First-principles data

## LaNi2As2 in I4/mmm
r2SCAN results
near-Fermi-level density of states (DOS, window half-width ≈ 0.2 eV): 0.454 states/eV per atom